[rev-vdW-DF2] BCl3 on clean Re(0001), coverage 0.95 per nm², intact (remark: at best metastable, as a reacted form is lower in r2SCAN+rVV10): min. d(Cl–Re), adsorbate Cl to surface Re = 2.55 angstrom